{"compound": "indium(III) antimonide (InSb)", "space_group": "No. 216", "system": "same cell size and shape as GaSb", "method": "GGA-PBE", "bulk elastic modulus [GPa]": 86, "measured": "unstrained InSb (zincblende, F-43m): bulk modulus = 48.3 GPa"}